First-principles data

According to r²SCAN+rVV10, Rb5HCl4 (space group Immm) has a m*_DOS (electrons) of 0.98 m₀, a conduction band effective density of states N_c at 300 K of 2.4e+19 per cm³, a ΔE to next CB of 0.58 eV, a hole mass of 4.0 m₀, a hole DOS effective mass of 4.5 m₀ and a hole effective density of states (Nv) at 300 K of 2.4e+20 per cm³. According to r²SCAN+U, LiVF4 (space group P2_1/c, #14) has a V local moment of 1.51 μB. At the DFT (r2SCAN) level, Fe3PdP4 (space group Pm, #6) shows a density of states at the Fermi level of 0.17 per eV per atom. According to DFT (r2SCAN), CoNi2Zn8 (space group Immm) has a Co 3d electron count per atom (filled states) of 8.1, a barycentre of the filled part of the Co 3d band referenced to the Fermi energy of -2.10 eV, a Ni 3d electron count per atom (filled states) of 9.1, a barycentre of the filled part of the Ni 3d band referenced to the Fermi energy of -1.76 eV, a Zn 3d electron count per atom (filled states) of 10 and a barycentre of the filled part of the Zn 3d band referenced to the Fermi energy of -7.62 eV. At the r²SCAN+rVV10 level, La3SbTe2 (space group Immm, #71) shows a barycentre of the filled part of the Sb 5p band referenced to the Fermi energy of -2.54 eV, a Te 5s electron count per atom (filled states) of 1.6, a barycentre of the filled part of the Te 5s band referenced to the Fermi energy of -12.18 eV, a Te 5p electron count per atom (filled states) of 4.4 and a barycentre of the filled part of the Te 5p band referenced to the Fermi energy of -3.94 eV. According to r²SCAN+rVV10, Cd5Se4S (space group P3m1) has a band gap pressure coefficient of 31.9 meV/GPa, a calculated derivative of the band gap with respect to ln V of -1.77 eV, a calculated direct band gap deformation potential ∂E_g,dir/∂ln V of -1.77 eV and a bulk modulus of 55.4 GPa. At the DFT (r2SCAN) level, CaMnAs2 (space group P4/nmm, #129) shows a ⟨q_Bader⟩(Ca) of 1.43 e, a ⟨q_Bader⟩(Mn) of 0.70 e and a ⟨q_Bader⟩(As) of -1.07 e. According to DFT (r2SCAN), Pt3Zn2 (space group P4/mmm, #123) has a ⟨q_Bader⟩(Pt) of -0.45 e and a ⟨q_Bader⟩(Zn) of 0.67 e. At the r²SCAN+rVV10 level, Rb2SnI6 (space group Fm-3m) shows a formation energy per atom of -1.00 eV per atom. In experiments on Sr3Al2N4 (orthorhombic), the density is 4.38 g/cm³ (single crystal, calculated from lattice parameters). According to DFT (r2SCAN), Sr3Al2N4 (space group C2/c, #15) has a ΔE_hull of 49 meV/atom, a cohesive energy per atom of 4.69 eV per atom and a crystal density of 4.52 g/cm3. At the DFT (r2SCAN) level, MnGe4Se5 (space group I4, #79) shows a minimum Ge–Se interatomic distance of 2.57 Å and a minimum Mn–Se interatomic distance of 2.71 Å. At the DFT (r2SCAN) level, Rb3ZrF8 (space group I-42m, #121) shows a formation energy per atom of -3.22 eV per atom. According to r²SCAN+U, MnTiO4 (space group Cccm, #66) has a formation energy per atom of -2.48 eV per atom. At the DFT (r2SCAN) level, MoNiIr2 (space group Pmmn, #59) shows a free-carrier plasma energy without interband screening of 3.92 eV, a lowest of the three principal unscreened plasma energies of 3.22 eV, a total solar absorptance of an opaque surface of 35 %, a luminous transmittance of a 10 nm thick film of 9 %, a spectral width of the hyperbolic regime of 0.00 eV and an interband ε_2 averaged over 800–2500 nm of 52. At the r²SCAN+rVV10 level, K2YSbSe4 (space group P2/m, #10) shows a volume per atom of 28.7 Å3/atom. At the r²SCAN+U level, copper molybdate (space group P-1, #2) shows a magnitude of C_Q(Mo) of 5.76 MHz and a highest NQR transition frequency for Mo of 1.56 MHz.